First-principles data

otherwise H-covered 4H-SiC(0001) with bilayer steps, reaction BH3(g) → BH2* + H* (dissociative adsorption; BH2 goes to the C atom and H to the Si atom) at an atom of a step's edge and a top atom bonded to it (bare C and bare Si), 2.62 nm² cell / ωB97M-V//r²SCAN+rVV10 (remark: not checked against measurements; the adsorbed state is at another site) / adsorption energy before reaction (negative if bound) -1.00 eV
hydroxylated monoclinic HfO₂(-111) bearing 2.3 μ1-OH, 2.3 bridging OH and 2.3 H₂O per nm², etch step *Hf + *OH + HF(g) → *Hf-F + H2O(g) (HF turning OH into H2O), 1.31 nm² cell / r²SCAN+rVV10 (remark: not checked against measurements) / adsorption energy before reaction (negative if bound) -0.81 eV / reaction energy (from the separated reactants to the separated products) -0.33 eV / reaction energy (from the separated reactants to the separated products, at the best site found) -0.50 eV / reaction energy (from the separated reactants to the adsorbed products, before desorption) -1.51 eV
amorphous SiO2 with 4.1 OH per nm², etch step (*O)SiF3 + CH3F(g) → *OCH3 + SiF4(g) (CH3F breaking the last Si-O back bond; once the site has reacted with 2 HF), at the Si that starts bonded to F at 1.56, F at 1.57, F at 1.57 and O at 1.60 Å, whose 1.60 Å bond breaks, 1.45 nm² cell / HSE06-D3(BJ)//r²SCAN+rVV10 with a CCSD(T) cluster correction (remark: not checked against measurements; one patch of a glass that a learned potential made; one site of one small amorphous model; the surface is metastable, as it has a lower form) / adsorption energy before reaction (negative if bound) -0.34 eV / reaction energy (from the separated reactants to the separated products) 0.09 eV / reaction energy (from the separated reactants to the adsorbed products, before desorption) -0.21 eV
H-terminated Si(110), reaction Ga(CH3)3(g) + H* → Ga(CH3)2* + CH4(g) (exchange with a surface group; the two bonds swap partners) at a surface Si atom, 1.25 nm² cell / HSE06-D3(BJ)//r²SCAN+rVV10 with a CCSD(T) cluster correction (remark: not checked against measurements) / adsorption energy before reaction (negative if bound) -0.47 eV / reaction energy (from the separated reactants to the separated products) -0.85 eV / reaction energy (from the separated reactants to the adsorbed products, before desorption) -0.99 eV / desorption energy of the gaseous product 0.14 eV